CaFe2ScN3 (calcium iron scandium nitride) (Pmmm) by r²SCAN → density 4.51 g/cm³, energy above competing phases 159 meV/atom, cohesive energy 5.12 eV/atom, states at Fermi level 0.26 per eV per atom
CoInO3 (cobalt indium oxide) (R3c), no spin by r²SCAN+U → density 7.24 g/cm³
Ni3VO5 (P21/m) by r²SCAN+U → density 5.69 g/cm³, energy above competing phases 22 meV/atom
Ba2CuTe3 (barium copper telluride) (P1) by r²SCAN → density 5.40 g/cm³, energy above competing phases 50 meV/atom, cohesive energy 3.86 eV/atom, states at Fermi level 0.18 per eV per atom